Compound  Space group  Case  Functional  Remark  Result
K2HfI6  R-3  -  rVV10  doubtful  mean electron effective mass 1.23 m_e
Sn2SeTe  Pmm2  -  r²SCAN  -  density 6.002 g/cm³; mean distance to the nearest neighbour 2.940 Å; lattice constant a 4.347 Å; lattice constant b 6.226 Å; lattice constant c 4.539 Å; mean distance from the Sn site to its 6 nearest neighbours 3.143 Å
LuScNb2O8  I-4m2  on the lattice of LuScV2O8  HSE06+BSE  -  refractive index at 589 nm with excitons 2.165
Ti2SnAsTe2  P-4m2  -  PBEsol+DMFT  -  largest lasting moment of a d shell in the paramagnet 0.195 μB; largest instantaneous moment of a d shell 1.636 μB; mass enhancement of the quasiparticles 1.218
Pb5SnS4Se2  P-3m1  +2.4% (11-20) biaxial strain  SevenNet-l3i5 (machine-learned potential)  -  energy relative to the unstrained cell 7.891 meV/atom; mean in-plane stress, positive in tension 1.840 GPa
Ca3Cd2P4  C2/m  -  PBEsol  -  lowest optical phonon at the zone centre (negative if imaginary) 80.01 cm⁻¹
Cu2Ag5  C2/m  lattice fixed to that of Pt2Ag5  r²SCAN  without LO-TO splitting  highest zone-center phonon frequency 155 cm-1
HfTi4MoN6  P4/mmm  -  PET-OMAD-S (machine-learned potential)  -  volume 9.8 Å³/atom
B2 PdCu  -  -  HISS  without LO-TO splitting  highest zone-center phonon frequency 210 cm-1
Mo2GaC  P6_3/mmc  lattice fixed to that of Hf2GaC  PBEsol+DMFT  -  largest lasting moment of a d shell in the paramagnet 0.165 μB; largest instantaneous moment of a d shell 1.787 μB; mass enhancement of the quasiparticles 1.134
Mg2Rh4AlSi  P4/mmm  -  MACE-MPA-0 (machine-learned potential)  without LO-TO splitting  highest zone-center phonon frequency 363 cm-1
In2Sc3N5  C2/m  -  HSE12s  -  computed band gap 2.46 eV
NbNi2Si3  P-4m2  lattice fixed to that of VNi2Si3  HISS  -  lowest optical phonon at the zone centre (negative if imaginary) 162.9 cm⁻¹
Pb3Se4  Pbam  -  SevenNet-0 (machine-learned potential)  -  volume 31.5 Å³/atom
AuBiW2O8  P-1  -  vdW-DF-C09  -  computed smallest direct gap 1.868 eV
InGa3Te3S  P3m1  +1% (0001) biaxial strain  rVV10  -  volume 31.1 Å³/atom
D022 NbAl3  -  uniaxial strain ε = -0.5% along [100]  r²SCAN  -  density of states within about 0.2 eV of the Fermi level 0.146 states/eV per atom; energy relative to the unstrained cell 0.277 meV/atom; uniaxial stress, positive in tension -1.136 GPa; mean Fermi velocity 2.996 10⁵ m/s
InGaAl2Sb4  Amm2  -  LDA  -  formation energy -0.15 eV/atom
W3Te4  P6_3/m  uniaxial strain ε = -1.5% along [1-100]  SOGGA  -  computed band gap 0.00 eV
MoN2  P-6m2  -2% biaxial strain in the (0001) plane  OFR2  -  energy relative to the unstrained cell 16.45 meV/atom; mean in-plane stress, positive in tension -13.96 GPa
Ti4GePN2  P-6m2  -  PET-OMat-S (machine-learned potential)  without LO-TO splitting  highest zone-center phonon frequency 537 cm-1
Al3InN2PAs  P1  -  PBEsol  -  highest zone-centre vibration of the computed cell 638.7 cm⁻¹; energy of mixing from In4N2PAs and Al4N2PAs in the I-4 structure -3.655 meV/atom
Sc3GaO  Pm-3m  -  rMS-RPBEl  -  density of states within about 0.4 eV of the Fermi level 0.684 states/eV per atom
RbCdGaBr6  P312  -  r2SCAN-L  -  computed band gap 2.70 eV